Computed values

formula & space group & case & functional & remark & result \\
\hline
CoLaAs2 & P4/nmm & neutral vacancy on the Co sublattice, calculated in a cell of 32 atoms & DFT (PBEsol) & - & electronic density of states near the Fermi level (within about 0.4 eV) 0.653 states/eV per atom; spin polarization around the Fermi energy 6.24 %; net spin magnetization integrated over the cell 2.397 μB; largest on-site spin moment 0.566 μB \\
Nb2SSeTe2 & P3m1 & neutral Se on the Te site (site 1 of 2), 24-atom cell, chemical potentials of the pure elements & HSE06+D3(BJ) & doubtful: it includes the strain energy of another functional's geometry & formation energy -0.74 eV \\